Simulation summary

When N2O adsorbed on Rh(111) precovered with 3.0 CH2CHCH2 per nm² (1.01 nm² cell) is calculated with rev-vdW-DF2, the net adsorbate charge (Bader partitioning of the electron density) is -0.78 e, the work-function difference between the surface with and without the adsorbate is 0.52 eV and the wavenumber of the stiffest harmonic adsorbate mode is 1516 cm^-1.